DFT results

Experimentally, Co1 Pt1 (CuAu type, P4/mmm) has a saturation moment per atom of 1 μB (0 K, ordered state). r2SCAN gives Co1 Pt1 (C2/m, monoclinic) a net moment of 1.19 μB/atom.